First-principles data

CuAgGaAlO4 (space group I-4) / PBEsol (remark: doubtful: the cell and its end members may not have kept one structure) / enthalpy of mixing ΔH_mix from the I-4 end members Ag2GaAlO4 and Cu2GaAlO4: 17.46 meV/atom